Calculated properties

When an O atom (bonded to 4 In; 3.11 Å from the defect) at interstitial H (charge +1; as a hydroxyl; nearest metals In at 2.4 Å, In at 2.6 Å, In at 2.6 Å, In at 2.8 Å and In at 2.9 Å) in amorphous InGaO_x (In/Ga = 3/1) is calculated with r²SCAN (remark: not checked against measurements; a learned potential made the glass; without the cell's charged background, about 0.2 eV higher per unit of positive charge; with the core hole its sign may differ), the ΔE_B(O 1s, initial state) with respect to the pristine-film O average is 0.50 eV and the initial-state chemical shift of the O 1s XPS binding energy from the same atom's defect-free value is 0.04 eV.

When the V_N–C complex in cubic hafnium(III) nitride (HfN) (Fm-3m, no. 225) (C with 6 Hf neighbors, incl. vacancy formation, μ_C from diamond, μ_N from pure N) is calculated with RPBE on rescaled r2SCAN geometries (remark: not checked against measurements), the energy of solution ΔE_sol (ZPE not included) is 0.55 eV.

We ran r2SCAN+rVV10 on a free-standing (101) film of 6 cation layers cut from tetragonal (P42/nmc) Hf0.5Zr0.5O2 (indexed on a 3.6 × 3.6 × 5.2 Å cell, Hf and Zr in alternate planes, bare, doped with 1 N for O and 1 F for O per 45 Å² cell, dopants in the outermost cation layer) (remark: not checked against measurements; the doped film is only metastable; the k-mesh can miss a band edge) and found that its dopant-side surface ionization potential is 6.85 eV, its energy from the valence band maximum to the vacuum level at the far face is 7.10 eV, its electron affinity E_ea of the film face nearer the dopant atoms is 2.53 eV, its electron affinity of the far surface is 2.78 eV and its calculated energy gap (counting any surface states) is 4.32 eV.

We ran r2SCAN+rVV10 on the band of the O-H stretch of weakly hydrogen-bonded OH bonded to Si (the lower in wavenumber of 2 such; one mode per cell) at the reacting site after the step O-Hf(C5H5)(OH)2* + H2O → O-Hf(OH)3* + CpH (earlier: HfCp(NMe2)3 binds at O-H and loses NMe2 as HNMe2, then H2O replaces the grafted group's NMe2 with OH, releasing HNMe2 (twice)) on α-cristobalite SiO2(101) with 4.9 single silanols per nm² (1.6 nm² cell) (remark: the product may have lower forms) and found that its d_avg of the bonds involved in the stretching mode is 0.968 Å, its Cartesian IFC between the bonded atoms in the bond direction is 47.5 eV/Å² and its hydrogen-bonded H···O separation is 2.39 Å.

We ran PBEsol + Kubo-Greenwood on Mg randomly substituted for Cu in cubic copper (Cu) (Fm-3m, no. 225) (12.0 defects per 100 lattice sites, static lattice, directionally averaged) and found that its residual electrical resistivity is 6.2 uOhm cm and its residual resistivity per unit defect concentration is 0.52 μΩ cm per % of sites.

We ran RPBE//rev-vdW-DF2 on the elementary step SiH₃CH₃* → CH₃* + SiH₃* on the Co/Si termination of CoSi(100) in the presence of 13.7 preadsorbed Si atoms/nm² (surface cell area 1.17 nm²) (remark: the reactant is unbound in this method, so this means little) and found that its E_a from the adsorbed reactant is 2.02 eV.

We ran HSE06 (partly with r2SCAN force constants) + T-matrix and Boltzmann transport on the point defect P_O in rhombohedral IGZO (ZnInGaO₄) (R3m, no. 160) (ordered model, (3 Ga + 1 Zn)-coordinated O site, charge +1, P relaxed off the site, no free-carrier scattering, 1e20 defects/cm³, 300 K, relaxation-time approximation) (remark: the same calculation in r2SCAN missed its lab check on dopants that give free carriers; the defect's scattering is probably a little low; the real, disordered material conducts heat much less well) and found that its MFP at the 50% point of the phonon thermal conductivity accumulation function is 230 nm.

When the etch step (*Ge)GeF3 + H2O(g) → *GeH + GeF3(OH)(g) (H2O breaking the last Ge-Ge back bond) on H-covered Ge(111) with one adatom bound to each topmost Ge (1.25 nm² surface cell) is calculated with r2SCAN+rVV10 (remark: not checked against measurements), the initial-state adsorption energy E_ad (negative for binding) is -0.39 eV, the overall reaction energy (isolated reactants to isolated products) is 0.66 eV, the relative energy of the adsorbed product state (separated reactants = 0) is 0.38 eV and the energy required to desorb the volatile reaction product is 0.28 eV.

When Mg on Si's site next to Ti on Si's site in 4H-SiC (P63mc) (4H polytype, charge 0, spin 1, on the quasi-cubic site of Si and the quasi-cubic site of Si, about C1 symmetry, nucleus: C with 3 Si at 1.85 to 1.87 Å and 1 Mg at 2.14 Å, with the most spin) is calculated with r2SCAN on HSE06 geometries (remark: the ground state is unsure; in a test radical the isotropic part was over 25% off the all-electron value), the ¹³C Fermi contact term a is 34.4 MHz and the ¹³C anisotropic hyperfine parameter b (A∥ = a + 2b) is 22.4 MHz.

We ran harmonic transition-state theory on rev-vdW-DF2 on the reaction Cu(CH3CH(CH2)CH3)* + H* → Cu* + CH3CH(CH3)CH3* on Al/Cu-terminated θ-CuAl2(101) (remark: this method missed its lab check on barriers; the barrier may be far too high, as the path may not begin at the reactant's lowest pose; the path may not begin at the reactant's pose) and found that its log10 of the reverse rate constant in s⁻¹ at 300 °C, per site at unit coverages is 0.5.

When the reaction HCOOH* → COOH* + H* on Ru(0001) precovered with 9.8 O per nm² (1.02 nm² cell) is calculated with optB88-vdW//rev-vdW-DF2 (remark: the same calculation in rev-vdW-DF2 missed its lab check on clean surfaces' barriers; the barrier may be too high, as the path starts above the reactants' lowest state), the E_a from the adsorbed reactant is 1.15 eV, the E_a of the reverse step, with the products adsorbed apart as the reference is 0.86 eV and the ΔE_TS relative to the clean surface (gas-phase reference for both) is 0.70 eV.

We ran PBEsol on r2SCAN geometries on vacancy-mediated migration of Y in cubic AlMo₃ (Pm-3n, no. 223) (at a Mo lattice site with a paired Mo vacancy, rich limits bounded by the pure elements or by spontaneously forming vacancies, no competing compounds included) (remark: the same calculation in r2SCAN missed its lab check; diffusion in real samples may be far faster) and found that its diffusion activation energy at the equilibrium vacancy concentration under Mo-rich conditions is 6.29 eV and its diffusion activation energy at the equilibrium vacancy concentration under Al-rich conditions is 5.98 eV.